## PtNiGeSi (space group P2_1/m, monoclinic), (010) face, 7.1 Å thick film
DFT-PBEsol results
specific surface energy: 1.69 J/m^2

## Ca2CuO3 (space group Immm, orthorhombic), (001) face, 6.0 Å thick film
DFT-PBEsol results
specific surface energy: 0.86 J/m^2

## hexagonal Na3Sb, (0001) face, 4.7 Å thick film
DFT-PBE results
remark: doubtful: it includes the strain energy of another functional's geometry
specific surface energy: 0.27 J/m^2

## Zr2NbN3 (space group P-3m1), (10-10) surface, 8.3 Å film
DFT-PBE results
remark: doubtful: it includes the strain energy of another functional's geometry
specific surface energy: 2.54 J/m^2

## NbMoN2 (space group P6_3/mmc, hexagonal), (11-20) face, 7.3 Å thick film
DFT-PBE results
specific surface energy: 2.55 J/m^2

## epsilon-FeSi (space group P213), (001) surface, 11.1 Å film
DFT-PBE results
remark: doubtful
specific surface energy: 2.40 J/m^2

## HgZnTe2 (space group R3m, rhombohedral), (11-20) face, 6.7 Å thick film
WC results
remark: doubtful: it includes the strain energy of another functional's geometry
specific surface energy: 0.29 J/m^2

## HfTiO4 (space group Pc), (010) surface, 4.9 Å film
DFT-r2SCAN results
remark: doubtful: it includes the strain energy of another functional's geometry
specific surface energy: 0.89 J/m^2

## Cu2ZnPbS4 (space group I-4, tetragonal), (100) face, 5.5 Å thick film
PET-OMAD-S (machine-learned potential) results
specific surface energy: 0.45 J/m^2

## TaVF (space group Cm, monoclinic), (010) face, 4.6 Å thick film
DFT-PBEsol results
remark: doubtful: it includes the strain energy of another functional's geometry
specific surface energy: 1.78 J/m^2

## D023 TiAl3, (100) face, 5.8 Å thick film
DFT-r2SCAN results
specific surface energy: 1.86 J/m^2

## VNiSi (space group F-43m, cubic), (110) face, 5.8 Å thick film
DFT-PBE results
specific surface energy: 1.96 J/m^2

## CaF2-type CoSi2, (111) face, 15.3 Å thick film
PW91 results
remark: doubtful: it includes the strain energy of another functional's geometry
specific surface energy: 1.43 J/m^2

## Pd5PtGe3 (space group Amm2, orthorhombic), (010) face, 5.8 Å thick film
vdW-DF-cx results
remark: doubtful: it includes the strain energy of another functional's geometry
specific surface energy: 1.74 J/m^2

## BiNbO4 (space group P2/c, monoclinic), (010) face, 5.7 Å thick film
DFT-PBE results
specific surface energy: 0.31 J/m^2

## Ir3Rh (space group I4/mmm, tetragonal), (100) face, 7.6 Å thick film
DFT (LDA) results
remark: doubtful: it includes the strain energy of another functional's geometry
specific surface energy: 3.46 J/m^2

## Zn2PI (space group R3m, rhombohedral), (11-20) face, 8.1 Å thick film
PET-MAD-S 1.6 (machine-learned potential) results
specific surface energy: 0.35 J/m^2

## Ga3P2As (space group Cm), (010) surface, 17.5 Å film
DFT (LDA) results
remark: doubtful: it includes the strain energy of another functional's geometry
specific surface energy: 0.88 J/m^2

## CaFeCoP2 (space group I-4m2, tetragonal), (100) face, 7.6 Å thick film
DFT (LDA) results
remark: doubtful
specific surface energy: 2.02 J/m^2

## zinc-blende InSb (space group F-43m, cubic), (110) face, 4.7 Å thick film
DFT-r2SCAN results
remark: doubtful: it includes the strain energy of another functional's geometry
specific surface energy: 0.37 J/m^2

## GeSiO4 (space group Cmmm, orthorhombic), (100) face, 9.1 Å thick film
PBE+D3(BJ) results
remark: doubtful: it includes the strain energy of another functional's geometry
specific surface energy: 1.71 J/m^2

## MgCdZn2O4 (space group P3m1), (11-20) surface, 4.9 Å film
DFT (LDA) results
specific surface energy: 1.20 J/m^2

## EuS (space group Fm-3m, cubic), (001) face, 11.4 Å thick film
DFT-PBE results
remark: doubtful: it includes the strain energy of another functional's geometry
specific surface energy: 0.34 J/m^2

## chalcopyrite BeSnAs2 (space group I-42d), (110) surface, 7.9 Å film
r2SCAN+rVV10 results
remark: doubtful: it includes the strain energy of another functional's geometry
specific surface energy: 0.97 J/m^2

## GaAlAsBi (space group R3m, rhombohedral), (11-20) face, 10.5 Å thick film
PET-OMat-S (machine-learned potential) results
specific surface energy: 0.33 J/m^2

## beta-GaAlO3 (space group C2/m, monoclinic), (001) face, 5.6 Å thick film
MACE-MPA-0 (machine-learned potential) results
specific surface energy: 1.76 J/m^2

## Mg2OsH6 (space group Fm-3m, cubic), (111) face, 11.5 Å thick film
DFT-PBEsol results
specific surface energy: 0.55 J/m^2

## ScNbSi2 (space group Pmn2_1, orthorhombic), (100) face, 5.5 Å thick film
DFT-PBE results
remark: doubtful: it includes the strain energy of another functional's geometry
specific surface energy: 1.74 J/m^2

## TiCo (space group Pm-3m, cubic), (110) face, 4.1 Å thick film
EAM (force field) results
specific surface energy: 1.72 J/m^2

## MnCoPdNi (space group Pmm2, orthorhombic), (110) face, 4.2 Å thick film
DFT-PBE results
remark: doubtful: it includes the strain energy of another functional's geometry
specific surface energy: 1.89 J/m^2

## ZnSiN2 (space group R3m), (11-20) surface, 6.2 Å film
DFT (LDA) results
remark: doubtful: it includes the strain energy of another functional's geometry
specific surface energy: 1.66 J/m^2

## Al2S3 (space group R-3c), (10-11) surface, 5.0 Å film
PBE+D3 results
specific surface energy: 0.70 J/m^2